DFT results

compound & symmetry & theory & result \\
\hline
Bi2In4S9 & P21/m & derived from a search for surface states (r²SCAN+rVV10) & semi-local surface gap normalised to the bulk value, E_g,surf/E_g,bulk 43 % \\
NiTi4V7O28 & R3, #146 & HSE & calculated bandgap 2.3 eV \\